Compound  Symmetry  Functional  Remark  Formation energy from the elements [eV atom⁻¹]
PbFe2HfO6  Pmn21  DFT (r2SCAN)  not the ground state  -2.08
tetragonal FePt₂Zn  P4/mmm  DFT (r2SCAN)  -  -0.48